With PBEsol+DMFT, we obtain for a Mg-for-Sc substitution (Mg_Sc) in rhombohedral Ru2BiScO6 [R3, rhombohedral] (site fraction 1/4) a largest lasting moment of a d shell in the paramagnet of 0.682 μB and a largest instantaneous moment of a d shell of 1.460 μB.

With hybrid DFT (HSE06), we obtain for the (100) face of tetragonal TlNa2PO4 [I-42m, tetragonal] (t_film = 8.4 Å) a mean distance to the nearest neighbour of 1.876 Å, a distance between the film's outermost nuclei of 7.181 Å and a shortest distance between two atoms of 1.527 Å.

Calculations on monoclinic Ir2Ru2La2AsP3 [C2, monoclinic] with hybrid DFT (HSE06) yield a density of states within about 0.4 eV of the Fermi level of 0.326 states/eV per atom and an energy of mixing from LaRuIrAs2 and LaRuIrP2 in the I-4m2 structure of -1.824 meV/atom.

With vdW-DF3-opt2, we obtain for the (010) face of orthorhombic MgBa3Ge2 [Ibam, orthorhombic] (t_film = 23.0 Å) (remark: doubtful: it includes the strain energy of another functional's geometry) a surface energy of 0.49 J/m².

With hybrid DFT (HSE06), we obtain for C substituting for N (site 7 of 8) in InGa7N8 [Pm] (1 in 16) (remark: doubtful: it includes the strain energy of another functional's geometry) a substitution energy of 3.98 eV.

Calculations on the (11-20) face of rhombohedral CrNb2ZrC4 [R3m, rhombohedral] (t_film = 4.7 Å) with PBEsol+DMFT yield a computed band gap of 0.00 eV.

With DFT-PBEsol, we obtain for monoclinic Sc5YN6 [P2/m, monoclinic] a formation energy of -2.02 eV per atom.

With hybrid DFT (HSE06), we obtain for orthorhombic MnWTa2 [Pmma, orthorhombic] a density of states within about 0.4 eV of the Fermi level of 0.446 states/eV per atom, a shear modulus (Hill average) of 116.8 GPa, a Young's modulus (Hill average) of 303.8 GPa, a Poisson's ratio (Hill average) of 0.301, a longitudinal speed of sound in a polycrystal of 5.056 km/s and a transverse speed of sound in a polycrystal of 2.698 km/s.

Calculations on the (11-20) face of trigonal NiSrTeO6 [P312, trigonal] (t_film = 5.0 Å) with HISS yield an ionization energy of 9.01 eV.

Calculations on the (001) face of orthorhombic SmOF [Pnma, orthorhombic] (t_film = 10.2 Å) with DFT-PBEsol yield a mean distance to the nearest neighbour of 2.274 Å, a distance between the film's outermost nuclei of 9.437 Å and a shortest distance between two atoms of 2.197 Å.

Calculations on a neutral Te vacancy (next to 3 Ba and 3 Sn) in Ba2SnTe3 [P-3m1] (24-atom cell) with N12-SX yield a computed widest gap near the Fermi level of 0.979 eV and a computed gap between filled and empty levels of 0.979 eV.

With vdW-DF-cx, we obtain for a Co-for-Cu substitution (Co_Cu) (site 2 of 2) in orthorhombic Cu3BaO4 [Cmmm, orthorhombic] (site fraction 1/12) (remark: doubtful: the moment doesn't fit the electron count, so bands are partly filled on this k-mesh) a net spin moment of the cell of 2.842 μB and a largest spin moment on one atom of 1.668 μB.